compound, system, theory, remark, energy of the heaped or upright form less the flat-lying form [eV]
graphene-supported Pt_5 cluster, not reacted with the substrate, PBEsol, "the same calculation in r2SCAN+rVV10 missed its lab check; the flat form may be barely stable, or a saddle", -1.83
a 4-atom Ir cluster on bare MgO(100), unreacted with the surface, PBEsol, the same calculation in r2SCAN+rVV10 missed its lab check; the flat form isn't level, -1.16
a 6-atom Mo cluster on bare monoclinic HfO2(-111), unreacted with the surface, PBEsol, the same calculation in r2SCAN+rVV10 missed its lab check, -1.66
cluster of 6 W atoms on adsorbate-free tetragonal W2N(001) isostructural with β-Mo2N, not reacted with the substrate, RPBE, "the same calculation in r2SCAN+rVV10 missed its lab check; a larger cell may hold a lower, longer shape; rests on an intact structure that is metastable against reacting with the surface; the program warned about an electronic state; the surface is metastable, as it has a lower form", -0.41
3-atom Ir cluster on the bare TiC(100) surface, not reacted with the substrate, PBEsol, the same calculation in r2SCAN+rVV10 missed its lab check, 1.91
a 4-atom Au cluster on bare GaAs(110), unreacted with the surface, r2SCAN+rVV10, this method missed its lab check; the flat form isn't level, 0.70
W5/Cu(111), not reacted with the substrate, RPBE, the same calculation in r2SCAN+rVV10 missed its lab check, -0.85
Ni_4 cluster on monolayer MoS2, not reacted with the substrate, r2SCAN+rVV10, this method missed its lab check, 0.54
Sb3/Mo(110), not reacted with the substrate, PBEsol, the same calculation in r2SCAN+rVV10 missed its lab check, 2.92
"Cu_n cluster (n = 2) on Si(100)-(2×1) precovered with one NH2 + H pair per dimer, all NH2 on a single side of the dimer row", not reacted with the substrate, HSE06+D3(BJ)//r2SCAN+rVV10, "the same calculation in r2SCAN+rVV10 missed its lab check; may include a change of the surface itself; an atom lies within the surface; a much lower form may have been missed; rests on an intact structure that is metastable against reacting with the surface; the heaped form may be barely stable, or a saddle", 1.17
Pd4/W(110), not reacted with the substrate, PBEsol, the same calculation in r2SCAN+rVV10 missed its lab check, 2.17
a 4-atom Ti cluster on monolayer WSe2, unreacted with the surface, rev-vdW-DF2, the same calculation in r2SCAN+rVV10 missed its lab check, -0.68
α-Al2O3(0001)-supported Mg_4 cluster (bare support), not reacted with the substrate, r2SCAN+rVV10, this method missed its lab check; the flat form isn't level, -0.07
3-atom Cu cluster on the bare TiN(100) surface, not reacted with the substrate, r2SCAN+rVV10, this method missed its lab check, 0.15
a 4-atom Pt cluster on monolayer WS2, unreacted with the surface, rev-vdW-DF2, the same calculation in r2SCAN+rVV10 missed its lab check, -1.45
a 4-atom Ag cluster on α-cristobalite SiO2(101) with 4.9 single silanols per nm², unreacted with the surface, rev-vdW-DF2, the same calculation in r2SCAN+rVV10 missed its lab check; may include a change of the surface itself, -0.01
a 3-atom Rh cluster on monolayer 1T-PtSe2, unreacted with the surface, r2SCAN+rVV10, this method missed its lab check; rests on an intact structure that is metastable against reacting with the surface; the flat form isn't level, 0.29
5-atom Ru cluster on the bare IrO2(110) surface, not reacted with the substrate, r2SCAN+rVV10, this method missed its lab check; may include a change of the surface itself; the thin slab distorts, -0.38
Pt_3 on 2D hexagonal BN (monolayer), not reacted with the substrate, rev-vdW-DF2, the same calculation in r2SCAN+rVV10 missed its lab check, -1.59
3-atom Rh cluster on the bare RuAl(110) surface, not reacted with the substrate, RPBE, "the same calculation in r2SCAN+rVV10 missed its lab check; the heaped form may be barely stable, or a saddle", 2.04
"6-atom Ta cluster on bare θ-TaN(0001), ending in Ta", not reacted with the substrate, r2SCAN+rVV10, "this method missed its lab check; a larger cell may hold a lower, longer shape; the program warned about an electronic state; the slab's magnetism may be an artefact", -0.34
Co6 cluster adsorbed on the bare WC(0001) surface with W termination, not reacted with the substrate, r2SCAN+rVV10, "this method missed its lab check; a larger cell may hold a lower, longer shape", 1.18
"a 5-atom Au cluster on Ru(0001), with a quarter layer of O in hcp hollows (2×2)", unreacted with the surface, RPBE, "the same calculation in r2SCAN+rVV10 missed its lab check; a larger cell may hold a lower, longer shape", -0.14
a 6-atom Ta cluster on monolayer 1T-HfS2, unreacted with the surface, rev-vdW-DF2, the same calculation in r2SCAN+rVV10 missed its lab check; rests on an intact structure that is metastable against reacting with the surface, -1.89